DFT (r2SCAN) gives rock salt NdSe (#225) a DOS within ~0.2 eV of EF of 1.714 states/eV per atom, an average vF of 1.541 10⁵ m/s, a spin polarisation near the Fermi level of 83.20 %, a G_VRH of 29.90 GPa, a modulus of elasticity (Hill average) of 81.39 GPa and a single-crystal elastic constant C11 of 172.9 GPa.
PET-OMat-S (machine-learned potential) gives ScInN2 (P4/mmm) a lowest zone-center optical phonon frequency (negative if imaginary) of 151.4 cm⁻¹.
DFT (r2SCAN) predicts that Pd2AuIn2 (P3m1) has a DOS within ~0.2 eV of EF of 0.368 states/eV per atom.
DFT-PBE predicts that C₃Ge₂Si₅ (#119) (+2.4% [001] uniaxial strain) has an atomic volume of 14.2 Å³ per atom.